{"formula": "Sr2SnS4", "sg": "Ama2", "case": "uniaxial strain ε = +1% along [100]", "xc": "GLLB-SC", "hole mass (harmonic mean over directions) [m_e]": 1.590}